{"formula": "monoclinic InSe", "sg": "#12", "xc": "PET-OMat-S+D3(BJ) (machine-learned potential)", "remark": "doubtful: it relaxed to a cell whose proportions differ from the given one's by over 8%", "average volume per atom [A^3/atom]": 25}
{"formula": "CoNiAgAl", "sg": "#25", "xc": "r2SCAN", "average volume per atom [A^3/atom]": 13}
{"formula": "Y2Pt3Si", "sg": "R-3m", "xc": "PET-OMat-S (machine-learned potential)", "average volume per atom [A^3/atom]": 18}
{"formula": "ordered Sc0.6In0.4N", "sg": "#166", "xc": "BEEF-vdW", "average volume per atom [A^3/atom]": 12}